First-principles data

* β-SiC, point defect H_i, spin magnetic moments of 1 and 0 μB in charge states 0 and -1, respectively, metastable in charge state 0: HSE06 + one-dimensional multiphonon theory (remark: one charge is never the lowest (negative U); other routes probably dominate; such values missed their lab check badly, and real capture can be far faster) direct multiphonon capture cross-section at 300 K (hole capture at charge -1) 7.1e-21 cm², direct multiphonon capture cross-section at 150 K (hole capture at charge -1) 1.2e-20 cm², direct multiphonon capture cross-section at 450 K (hole capture at charge -1) 6.3e-21 cm², direct multiphonon capture coefficient at 300 K (hole capture at charge -1) 6.3e-14 cm³/s, activation energy of the capture cross-section near 300 K (hole capture at charge -1) -0.01 eV
* alpha-quartz SiO2 (P3221), vacancy of O next to interstitial H, net spin 1 μB at charge 0 and 0 μB at charge -1, in a metastable form at charge 0: HSE06 + one-dimensional multiphonon theory (remark: one charge is never the lowest (negative U); one vibration describes it poorly; near or past the s-wave limit, so it only shows fast capture; such values missed their lab check badly, and real capture can be far faster) direct multiphonon capture cross-section at 300 K (electron capture at charge 0) 8.5e-13 cm², direct multiphonon capture cross-section at 150 K (electron capture at charge 0) 1.2e-12 cm², direct multiphonon capture cross-section at 450 K (electron capture at charge 0) 6.5e-13 cm², direct multiphonon capture coefficient at 300 K (electron capture at charge 0) 1.4e-05 cm³/s, activation energy of the capture cross-section near 300 K (electron capture at charge 0) -0.02 eV